Simulation summary

| crystal | symmetry | case | functional | lowest optical phonon at the zone centre (negative if imaginary) [cm⁻¹] |
|---|---|---|---|---|
| LaAlO3 (lanthanum aluminum oxide) | Pm-3m | with the lattice vectors of LaTiO3 | PET-OMat-S (machine-learned potential) | -54.77 |